{"compound": "InGa3Al2P6", "space_group": "C2", "method": "PBEsol", "remark": "doubtful", "conduction-band effective mass [m_e]": 0.37}